Q: What does DFT-r2SCAN give for TiSe₂ (Pbcn, orthorhombic) ((001) biaxial strain, ε = -1.6%)?
A: The maximum distance from Ti to its first-shell neighbors is 2.667 Å and the strain along the (001) plane normal is 0.867 %.

Task: estimate the DFT-r2SCAN result for B19 TiAu ((100) biaxial strain, ε = -1%).
Answer: maximum distance from Ti to its first-shell neighbors 2.932 Å and strain along the (100) plane normal 0.677 %

Task: estimate the rVV10 result for TiSnS₃Se (Pm, monoclinic) (P = 4 GPa).
Answer: maximum distance from Ti to its first-shell neighbors 2.625 Å and volumetric strain -8.311 %